## orthorhombic As₄BIn₄P (Imm2)
GFN1-xTB (tight binding) results
remark: without LO-TO splitting
top zone-centre optical mode: 669 cm-1

## tetragonal strontium nickel phosphide (SrNi₂P₂) (I4/mmm), under biaxial strain of +2.4% in the (110) plane
PBEsol+DMFT results
maximum long-time d-shell magnetic moment in the paramagnetic phase: 0.061 μB
largest instantaneous d-shell magnetic moment: 1.006 μB
quasiparticle mass renormalization: 1.195